DFT results

Y3Ni3Sn [Cmcm, #63] by r2SCAN → density of states within about 0.4 eV of the Fermi level 0.772 states/eV per atom
Ta4MoSSe9 [R3m, #160], (0001) biaxial strain, ε = +2.4% by BEEF-vdW → density of states within about 0.4 eV of the Fermi level 0.562 states/eV per atom